Calculated properties

Formula & Symmetry & Theory & Result \\
\hline
TlKH₂Cl₄ & I422 & DFT (r2SCAN) & nearest neighbours (H–Cl) 1.56 Å; nearest neighbours (K–Cl) 3.29 Å; nearest neighbours (Tl–Cl) 3.29 Å \\
Co₄Si & I4/m & DFT (r2SCAN) & nearest neighbours (Co–Si) 2.43 Å \\
Ce2PaO6 & Immm & DFT (r2SCAN) & nearest neighbours (Pa–O) 2.27 Å; nearest neighbours (Ce–O) 2.40 Å \\
V₄Ti₂As₃N₃ & C2/c & DFT (r2SCAN) & nearest neighbours (V–N) 2.07 Å; nearest neighbours (Ti–N) 2.10 Å; nearest neighbours (V–As) 2.56 Å \\
PuNa₂Se₂S & C2/m & DFT (r2SCAN) & nearest neighbours (Pu–S) 2.71 Å; nearest neighbours (Pu–Se) 2.82 Å; nearest neighbours (Na–S) 2.89 Å; nearest neighbours (Na–Se) 2.98 Å \\
Zn₃Mg₆La₂ & P6̄2m & DFT (r2SCAN) & nearest neighbours (Mg–Zn) 2.64 Å; nearest neighbours (La–Zn) 3.38 Å \\
SnTi₂ & Pnma & DFT (r2SCAN) & nearest neighbours (Ti–Sn) 2.85 Å \\
VCdTlO₄ & P2₁/m & r2SCAN+rVV10 & nearest neighbours (V–O) 1.67 Å; nearest neighbours (Cd–O) 2.23 Å; nearest neighbours (Tl–O) 2.51 Å \\
SnNi₉Cr₂ & P4/mmm & DFT (r2SCAN) & nearest neighbours (Ni–Ni) 2.48 Å; nearest neighbours (Cr–Ni) 2.49 Å; nearest neighbours (Ni–Sn) 2.54 Å \\
ReTl₂F₆ & P3̄m1 & DFT (r2SCAN) & nearest neighbours (Re–F) 1.96 Å; nearest neighbours (Tl–F) 2.90 Å \\
Pd₃La₂Ca₂ & R3̄m & DFT (r2SCAN) & nearest neighbours (La–Pd) 3.05 Å; nearest neighbours (Ca–Pd) 3.10 Å \\
ZnPdRhHf & F4̄3m & DFT (r2SCAN) & nearest neighbours (Hf–Rh) 2.72 Å; nearest neighbours (Pd–Zn) 2.72 Å; nearest neighbours (Rh–Zn) 2.72 Å \\